Calculated properties

Within r2SCAN+U+rVV10 shifted to the HSE06 gap, tetragonal Cs2VBr4 (I4/mmm) is found to have an onset of direct absorption at 1 per μm of 5.26 eV, a theoretical onset above band gap of 1.47 eV, an onset of direct absorption at 10 per μm of 5.42 eV, a direct absorption at 589 nm of 0.00 per μm and an efficiency of an ideal solar cell 0.5 μm thick by direct absorption of 0.0 %.